When a Zr atom occupying a C lattice site (ZrC) in 4H-SiC [P6<sub>3</sub>mc, No. 186] (4H, C(k) site, q = +1, 1 unpaired e⁻, off-center Zr) is calculated with HSE06 (partly with r2SCAN force constants) + T-matrix (remark: not checked against measurements; the defect's scattering is probably a little low; a weak resonance can come from the cell's size; leaves out scattering by the defect's spin or reorientation; from a small supercell, whose images affect the defect strongly), the phonon-scattering resonance frequency f<sub>res</sub> is 4.6 THz.